First-principles data

B1WC run on AgAlSiSe4 (space group I-4) finished: theoretical smallest direct gap = 3.291 eV
r2SCAN meta-GGA run on half-Heusler HfPdSn, at 0.5 GPa finished: theoretical smallest direct gap = 1.581 eV
DSH run on In2GeI4 (space group C2/m), on the lattice of In2SnI4 finished: theoretical smallest direct gap = 2.600 eV
HSE06 hybrid DFT run on BaTa2As2O11 (space group R-3m), -1.2% biaxial strain in the (11-20) plane finished: theoretical smallest direct gap = 4.420 eV
HSE06 hybrid DFT run on RbIn4I5 (space group I4/m), +2.25% biaxial strain in the (001) plane finished: theoretical smallest direct gap = 2.541 eV, energy relative to the unstrained cell = 4.153 meV/atom, mean in-plane stress, positive in tension = 0.598 GPa
GW (G0W0@HSE06) run on CsYSeTe (space group R3m) finished: theoretical smallest direct gap = 3.110 eV
HSE06 hybrid DFT run on GeTiO4 (space group Cc), -1% biaxial strain in the (100) plane finished: theoretical smallest direct gap = 6.292 eV, energy relative to the unstrained cell = 0.274 meV/atom, mean in-plane stress, positive in tension = -0.145 GPa
TASK run on CsCdAs (space group C2/m) finished: theoretical smallest direct gap = 1.881 eV